DFT results

formula & case & theory & remark & atoms-in-molecules (AIM) charge of the reacting Ta atom at the transition state [e] & atoms-in-molecules (AIM) charge of the reacting C atom at the transition state [e] & atoms-in-molecules (AIM) charge of the reacting H atom at the transition state [e] \\
\hline
bare Ta(110) slab & reaction Hf(NMe2)4 → C8H23HfN4* + H* (by C-H scission; Hf(NMe2)4 = tetrakis(dimethylamido)hafnium), supercell area of 1.23 nm² & r²SCAN+rVV10 & - & 0.14 & 0.12 & -0.26 \\
bare cubic TaN(100), distorted & reaction pyridine → C5H4N* + H* (by C-H scission, on the surface's metal atoms), 1.54 nm² cell & r²SCAN+rVV10 & a structure isn't fully relaxed; the ideal slab's distortion is peculiar to this cell & 2.02 & 0.17 & -0.19 \\